First-principles data

When the (111) surface plane of L12 Ag3Mg [Pm-3m] (4.7 Å film) is calculated with r2SCAN+D4 (remark: doubtful: it includes the strain energy of another functional's geometry), the E_surf is 1.0 J/m².
When an atomically thin sheet of HfS2 [P6_3/mmc] (2 layers) is calculated with LDA, the calculated direct gap Eg,dir is 1.022 eV.